Computed values

At the GGA-PBEsol level, NbV<sub>2</sub>TiO<sub>8</sub> (Cmm2, No. 35) shows an E<sub>form</sub> of -2.7 eV per atom.

At the GGA-PBE level, Cu<sub>3</sub>CTe (Pmmm, No. 47) shows an E<sub>form</sub> of 0.5 eV per atom.

At the WC level, NbTaTiSi<sub>6</sub> (P2, No. 3) (remark: doubtful: it includes the strain energy of another functional's geometry) shows an E<sub>form</sub> of -0.6 eV per atom.

At the PBE+D3(BJ) level, AlGaNP (Pmm2, No. 25) (remark: doubtful: it includes the strain energy of another functional's geometry) shows an E<sub>form</sub> of -0.5 eV per atom.

At the GGA-PBE level, AlInScN<sub>3</sub> (I4mm, No. 107) (remark: doubtful: it includes the strain energy of another functional's geometry) shows an E<sub>form</sub> of -1.0 eV per atom.

According to PET-MAD-S 1.6+D3(BJ) (machine-learned potential), 1T-SnSSe has an E<sub>form</sub> of -0.5 eV per atom.

At the DFT-LDA level, ScIn<sub>2</sub>P<sub>2</sub>Bi (P-6m2, No. 187) shows an E<sub>form</sub> of 0.1 eV per atom.

According to r²SCAN, GaInO<sub>3</sub> II has an E<sub>form</sub> of -2.0 eV per atom.

According to GGA-PBE, SnSi<sub>5</sub>C<sub>4</sub>Ge<sub>2</sub> (P3m1, No. 156) has an E<sub>form</sub> of 0.3 eV per atom.

At the GGA-PBEsol level, SnSiO4 (P21) (remark: doubtful: it includes the strain energy of another functional's geometry) shows an E<sub>form</sub> of -2.1 eV per atom.

At the rev-vdW-DF2 level, GeHfCSn (P3m1, No. 156) shows an E<sub>form</sub> of 0.4 eV per atom.

According to revTPSS, FeB (I4<sub>1</sub>/amd, No. 141) has an E<sub>form</sub> of -0.4 eV per atom. In experiments on FeB (orthorhombic, Pnma), the formation enthalpy is -71.2 kJ/mol.

At the r2SCAN+rVV10 level, LuLaO<sub>3</sub> (C2/m, No. 12) (remark: doubtful: it includes the strain energy of another functional's geometry) shows an E<sub>form</sub> of -3.8 eV per atom.

According to PET-OMat-S (machine-learned potential), CuAl<sub>2</sub> (P-3m1, No. 164) has an E<sub>form</sub> of -0.1 eV per atom. In the lab, CuAl2 (I4/mcm) shows a formation enthalpy of -9.75 kcal/mol (298 K).

According to MACE-MPA-0 (machine-learned potential), stannite Cu2HgSiTe4 (I-42m) has an E<sub>form</sub> of -0.1 eV per atom.

According to PET-OMat-S (machine-learned potential), PbGaZn<sub>3</sub>Ni<sub>3</sub> (Amm2, No. 38) has an E<sub>form</sub> of 0.0 eV per atom.

According to r2SCAN+D3(BJ), AlGa<sub>2</sub>In<sub>3</sub>P<sub>6</sub> (Cm, No. 8) has an E<sub>form</sub> of -0.4 eV per atom.

According to PBE+D3(BJ), Al<sub>2</sub>In<sub>2</sub>N<sub>3</sub>P (Pm, No. 6) (remark: doubtful: it includes the strain energy of another functional's geometry) has an E<sub>form</sub> of -0.3 eV per atom.

At the MACE-MPA-0 (machine-learned potential) level, NiPtLaSi<sub>2</sub> (I4mm, No. 107) shows an E<sub>form</sub> of -0.9 eV per atom.

At the GGA-PBEsol level, Mg<sub>2</sub>CdSeTe<sub>2</sub> (P3m1, No. 156) shows an E<sub>form</sub> of -0.8 eV per atom.

According to GGA-PBEsol, NbTaFe<sub>2</sub>O<sub>8</sub> (Imm2, No. 44) (remark: not the ground state) has an E<sub>form</sub> of -2.1 eV per atom.

At the PET-MAD-S 1.6 (machine-learned potential) level, HfSiC<sub>2</sub> (P3m1, No. 156) shows an E<sub>form</sub> of -0.2 eV per atom.

At the LAK level, HfSnO4 (Cmmm) (remark: doubtful: it includes the strain energy of another functional's geometry) shows an E<sub>form</sub> of -3.0 eV per atom.

At the GGA-PBEsol level, Ti<sub>2</sub>ZrHfO<sub>8</sub> (C222, No. 21) shows an E<sub>form</sub> of -3.3 eV per atom.